overlayer of SiF on Si-terminated NiSi2(111), 1.15 nm² cell by rev-vdW-DF2 (remark: lies above a mixture of thinner and denser layers in rev-vdW-DF2) => work function of the adsorbate-covered surface at 2.6 per nm² 5.28 eV, adsorbate Bader charge, averaged over the adlayer, at 2.6 adsorbates/nm² 0.06 e
zinc-blende InAs [F-43m], Be on In's site, charge -1, no free-carrier scattering, 1e20 defects/cm³, 300 K, relaxation-time approximation by HSE06 (partly with r²SCAN force constants) + T-matrix and Boltzmann transport (remark: the same calculation in r2SCAN missed its lab check on dopants that give free carriers; the defect's scattering is probably a little low) => phonon frequency f_50 at 50% of the accumulated κph 1.0 THz, Λph at 50% cumulative κph 440 nm
MeOH adsorbed on bare Pt(111), coverage 0.94 per nm², intact by rev-vdW-DF2 => d_min(O_ads-Pt_surf) 2.32 Å
Ge2O≡Si• center near the interface of HfO2/SiO2 with Si0.75Ge0.25(001) coherently strained to Si, 0.4 Å into the Si0.75Ge0.25 from interface 4, the lower (001) face of Si0.75Ge0.25 against SiO2, total charge +1, reaction: Si-H → bare Si + H in a nearby bond by r²SCAN (remark: one path at one site in one model; the bonds that change differ from those named; only H's modes are counted; the same calculation in HSE06 missed its lab check) => ZPE correction to the forward barrier (H) -0.074 eV, ZPE correction to the forward barrier (D) -0.053 eV, ΔZPE‡_rev (H) -0.081 eV, ZPVE correction to the reverse reaction barrier with D -0.057 eV, zero-point energy correction to the reaction energy, with hydrogen 0.006 eV, ZPE correction to the reaction energy (D) 0.004 eV
VCl4 [P2_1/c] by rev-vdW-DF2 (remark: open d shells are described poorly without a U) => mean atomic volume 28.6 A^3/atom
amorphous HfO2 between Ru(0001) electrodes, mean line of the regular Hf atoms 3 to 5.5 Å from the metal in the amorphous HfO2 in a stack by PBEsol ΔSCF on r²SCAN geometries (remark: one small model of the interface; the stack has a lower, rebuilt form; the oxide's binding energies are probably too high) => ΔEB(Hf 4f) relative to HfF4 vapor (solid referred to the Fermi level, vapor to the vacuum level) -8.83 eV
Rh/Si-terminated B20 RhSi(100) with a flat, clean surface, cut with its top layer 0.89 Å above the next (Rh/Si) layer, primitive surface cell by LAK + Boltzmann transport (remark: the same calculation in r2SCAN missed its lab check on pure metals; leaves out conduction by topological surface states) => complement of the specularity parameter, 1 - p (0 for specular scattering) 0.182, dρ/d(1/t) per surface in the thick-film limit, averaged over transport directions 24.34 μΩ cm nm, product of film thickness and extra resistivity from each surface of a thick film, along the less resistive of two surface axes at right angles 23.88 μΩ cm nm, surface-scattering resistivity contribution times thickness, per surface of a thick film, with current along the more resistive of two perpendicular in-plane directions 24.80 μΩ cm nm, surface diffuseness 1 − p of the unrelaxed structure (0 = fully specular) 0.185, thickness-normalised excess resistivity Δρ·d for one surface of a thick film, 100% diffuse scattering 133.70 μΩ cm nm
H–Rb pair (neutral atoms, isolated), lowest electronic state found, relative to the separate atoms by scalar-relativistic MP2 (remark: not checked against measurements; less sure, as one determinant describes the pair poorly) => interaction energy ΔE_int at 0.7 Å 39.60 eV
reactant complex of the gas-phase abstraction Ir(EtCp)(chd) + OH → Ir(cyclo[C(CHCH3)CHCHCHCH])(chd) + H2O, doublet; chd: 1,3-cyclohexadiene by ωB97X-D3(BJ) => entropy with respect to the infinitely separated reactants (298 K, 1 bar) -137.9 J/(mol K), Ir–O bond length (additional bond between the reactants) 2.06 Å, MBO of the extra Ir–O bond between the two reactants 0.82, net Hirshfeld charge on the first reactant moiety 0.28 e, net spin population on the first reactant fragment 0.90
the aqueous equilibrium [CoF3(H2O)2]⁻ ⇌ [CoF3(OH)]²⁻ + H2O + H⁺ by LC-ωPBE-D3(BJ)/SMD//B3LYP-D4 with no outer waters and a literature proton hydration energy (remark: the same calculation in ωB97M-V/SMD missed its lab check; the method's mean absolute error on like measurements is 4.1 log units) => acid dissociation constant (pKa) at 25 °C 12.0
Ta(110) with one Ta atom 2.2 Å below the surface replaced by W by r²SCAN+rVV10 on rescaled rev-vdW-DF2 geometries (remark: the same calculation in rev-vdW-DF2 missed its lab check on pure metals) => reaction energy ΔE for host + W(s) → W-substituted host + Ta(s) -0.16 eV, seg. energy (ref. like site at depth 4.6 Å, negative favors this site) 0.05 eV
amorphous In-Ga-Zn-O (In:Ga:Zn = 4:2:3), O atom (bonded to 1 In, 1 Ga and 2 Zn; 3.03 Å from the defect) at interstitial H (charge -1; as H on metal; nearest metals Ga at 1.6 Å, Zn at 2.0 Å, In at 2.7 Å, Zn at 3.0 Å and Zn at 3.3 Å) by r²SCAN (remark: such values missed their lab check; a learned potential made the glass; usually not the lowest form at this charge) => electric quadrupole coupling constant C_Q of the O-17 nucleus -2.18 MHz, η (EFG) 0.59
hydroxylated monoclinic ZrO2(-111), with 4.5 bridging OH per nm², reaction [C6H6N]* + Ru(EtCp)2 → EtCp* + [C6H6N]Ru(EtCp)* (Ru(EtCp)2 = bis(ethylcyclopentadienyl)ruthenium) at a full inhibitor layer of aniline (bound by aniline + OH* → C6H6N* + H2O; 2.3 per nm²), 1.33 nm² cell, gas at 10 Pa by transition-state theory on rev-vdW-DF2//r²SCAN+rVV10 (remark: not checked against measurements; from a constrained structure, not a true saddle; with estimated vibrations) => base-10 logarithm of the unimolecular rate constant from the adsorbed state in s⁻¹ at 250 °C -6.8
cubic AlSb, S substituting for Sb by HSE (remark: this method missed its lab check) => highest stable defect charge state 1 e, lower end of the stable charge-state range 0.00 e
amorphous InGaZnO4 quenched at 270 K/ps, O atom (bonded to 1 Ga and 3 Zn; 3.59 Å from the defect) at interstitial H (charge -1; as a hydroxyl; nearest metals Zn at 2.5 Å, Ga at 2.8 Å, In at 2.9 Å, Zn at 3.0 Å and Ga at 3.1 Å) by r²SCAN (remark: such values missed their lab check; a learned potential made the glass; metals trap two of the electrons, and in HSE06 such forms are almost never as stable as charge +1; includes a lasting rearrangement of the glass) => electric quadrupole coupling constant C_Q of the O-17 nucleus -2.19 MHz, η (EFG) 0.74
gas-phase reaction MoO2(Me-amd)2 + H2 → MoO2H(Me-amd) + HMe-amd, Me-amd: N,N'-dimethylacetamidinato by ωB97M-V//PBE0-D3(BJ) (remark: not checked against measurements) => reaction enthalpy change, ΔH_rxn (298 K) 61.2 kJ mol⁻¹, reaction free energy at 298 K and 1 bar 39 kJ mol⁻¹, reaction free energy at 500 K and 1 bar 22 kJ mol⁻¹, reaction free energy at 700 K and 1 bar 7 kJ mol⁻¹
β-phase Ga2O3 (C2/m) at a doping level of 1.6×10²¹ cm⁻³ (Si substituting for 4.17% of the Ga atoms), periodic array of neutral dopants, site beside 4 O, at the undoped r2SCAN lattice, site symmetry m, no spin-orbit coupling by HSE06 on r²SCAN geometries (remark: this method missed its lab check) => m_opt,a of the pristine host under rigid-band electron doping to the same carrier concentration 0.482 m_e, m_opt,b of the pristine host under rigid-band electron doping to the same carrier concentration 0.460 m_e, optical mass for E ⊥ ab in the rigid-band model of the undoped crystal at matched electron density 0.457 m_e
the gas-phase dissociative electron attachment e⁻ + NbO2Br → NbO2 + Br⁻ by B2GP-PLYP-D3(BJ)//ωB97X-D3(BJ) (remark: not checked against measurements) => 0 K thermochemical threshold energy 0.87 eV
a-TiO2 with a surface OH coverage of 4.1 per nm², H2 adsorbed on a full inhibitor layer of butanethiol (bound by BuSH + OH* → C4H9S* + H2O; 2.7 per nm²), 1.46 nm² cell, gas at 10 Pa by transition-state theory on HSE06-D3(BJ)//r²SCAN+rVV10 (remark: r2SCAN+rVV10 missed its lab check on layers' densities and losses; one patch of a glass that a learned potential made) => log10 of the equilibrium fractional coverage of the molecular (non-dissociated) precursor state at 250 °C, ignoring its reactions -7.4
amorphous HfO2 with 6.7 OH per nm², reaction O-H* + HfCl4 → O-HfCl3* + HCl at a full inhibitor layer of pyrrole (bound by pyrrole + OH* → C4H4N* + H2O; 3.3 per nm²), less one molecule per cell,, 1.19 nm² cell by HSE06-D3(BJ)//r²SCAN+rVV10 (remark: not checked against measurements; one patch of a glass that a learned potential made) => ΔETS (vs. separated reactants) -1.00 eV, activation barrier from the adsorbed state 1.48 eV, shift of the transition-state energy by the inhibitor, inhibited less uninhibited surface, each at its best site 0.76 eV, adsorbed-product state energy with respect to the isolated reactants -1.20 eV, overall reaction energy, separated reactants to separated products -0.97 eV
clean W(110), reaction [C4H11O3Si]* + Mo(CO)6 → [C4H11O3Si]Mo(CO)5* + CO at a full inhibitor layer of butyltrihydroxysilane (bound by Si(nBu)(OH)3 → SiC4H11O3* + ½ H2; 5.4 per nm²), 1.48 nm² cell, gas at 10 Pa by transition-state theory on optB88-vdW//r²SCAN+rVV10 (remark: not checked against measurements; from a constrained structure, not a true saddle; with estimated vibrations) => Arrhenius activation energy of the reaction from the adsorbed state at 250 °C 4.43 eV, base-10 logarithm of the unimolecular rate constant from the adsorbed state in s⁻¹ at 250 °C -32.7, log10 γ (γ = reaction probability per collision) at 250 °C -44.8
glassy SiO_x at x = 1.5 (Si44O66 structural model), reaction Si-O + H2O → Si-OH + H-O of one molecule with one Si-O bond, at one 1.63 Å bond picked as typical, with the attacked Si bonded to 4 O, and the leaving O to 2 Si at an angle of 156° to the bond by r²SCAN on r²SCAN+rVV10 geometries (remark: the same calculation in r2SCAN+rVV10 missed its lab check on reaction energies; the glass is a bond-switching model) => overall reaction energy from the free gas molecule and guest-free glass to the product (negative if downhill) 0.60 eV
tetragonal P42/nmc Hf0.5Zr0.5O2 with Co substituting 9.38% of the cation sites and charge-compensating vacancies on 4.69% of the O sites, stress-free, one quasi-random Zr15Hf14Co3O61 cell by r²SCAN+rVV10 (remark: the tetragonal cell is distorted, and is tetragonal only on average) => effective CN of Co 4.9, d_mean(Co), bond length 2.076 Å, effective CN of Hf 6.7, d_mean(Hf), bond length 2.130 Å, effective CN of Zr 6.7, d_mean(Zr), bond length 2.150 Å
surface decomposition of SiBrI3* to SiI3* + Br* on the Si termination of tetragonal-phase WSi2(112) by harmonic transition-state theory on rev-vdW-DF2 (remark: this method missed its lab check on barriers; an adsorbate has partly split; the barrier may be far too high, as the path may not begin at the reactant's lowest pose; the saddle is mainly another motion than the bond's breaking; further bonds break past the saddle) => log10(k1/s⁻¹), forward step, T = 200 °C 2.3, log10(k1/s⁻¹), forward step, T = 300 °C 4.0, log10(k1/s⁻¹), forward step, T = 400 °C 5.2